Computed values

HSE06 hybrid DFT run on GaZr₂Mg (space group P4/mmm, No. 123) finished: calculated E_g = 0.00 eV
HSE06 hybrid DFT run on Al₃Cu₂Mn (space group Cmmm, No. 65) (remark: doubtful: it relaxed to a cell whose proportions differ from the given one's by over 8%) finished: calculated E_g = 0.00 eV
r2SCAN meta-GGA run on orthorhombic lanthanum indate (space group Pnma, No. 62), uniaxial strain ∥ [100]: -2.25%, transverse dimensions constant finished: calculated E_g = 3.65 eV
HSE06 hybrid DFT run on SrCaNi2Zn (space group Imm2), on the lattice of SrCaPd2Zn finished: calculated E_g = 0.00 eV
HSE06 hybrid DFT run on ordered In₀.₂₅Al₀.₇₅P₀.₇₅As₀.₂₅ (space group Pmm2, No. 25) finished: calculated E_g = 2.08 eV
GAM run on SnPb₃SeTe₃ (space group P4/mmm, No. 123), under biaxial strain of +1% in the (001) plane finished: calculated E_g = 0.28 eV
DD-RSH-CAM run on ordered Ba₂Si₀.₅Ge₀.₅S₂Se₂ (space group Pm, No. 6) finished: calculated E_g = 3.89 eV
DD-RSH-CAM run on Ag₃LiI₄ (space group I4̄2m, No. 121) finished: calculated E_g = 4.12 eV
PBEsol+D3(BJ) run on SrLi₂Rb₂P₂ (space group R3̄m, No. 166) finished: calculated E_g = 0.00 eV
HSE06 hybrid DFT run on SrHfO3 (space group Cmcm), +1% biaxial strain in the (001) plane finished: calculated E_g = 5.64 eV [experimental value: unstrained SrHfO3 (cubic perovskite, Pm-3m): band gap = 6.1 eV]
DD-r2SCANH run on Rb₃PSe₄ (space group I4̄3m, No. 217), lattice fixed to that of Rb₃SbSe₄ finished: calculated E_g = 3.85 eV
TASK run on ordered In₀.₂₅Ga₀.₂₅Al₀.₅N (space group P4̄2m, No. 111), +2% (001) biaxial strain, out-of-plane dimension fixed finished: calculated E_g = 2.84 eV